Within LDA, RuCoCuGa (space group No. 99) is found to have a calculated band gap of 0.0 eV. Within HISS+SOC, USbAsO6 (space group No. 12) (2/2 superlattice) is found to have a calculated band gap of 2.9 eV. Within HSE06, La2Rh2B2CN (space group No. 99) (1/1 superlattice) is found to have a calculated band gap of 0.0 eV. K2Au4AsP (space group I-4) (1 + 1 superlattice) was studied in PBEsol, where its calculated band gap equals 0.5 eV.